First-principles data

Calculations on tetragonal ZrMoGe (space group P4/nmm, tetragonal) with r2SCAN yield a magnetization M of 0.00 μB per atom.
With r²SCAN+rVV10, we obtain for ThSe2Cl2 (space group P-1) a magnetization M of 0.00 μB per atom.
Calculations on monoclinic Sc4CI5 (space group C2/m, monoclinic) with r²SCAN+rVV10 yield a magnetization M of 0.00 μB per atom.
Calculations on orthorhombic Ta3Ir3ZnSb2 (space group Imm2, orthorhombic) with r2SCAN yield a magnetization M of 0.00 μB per atom.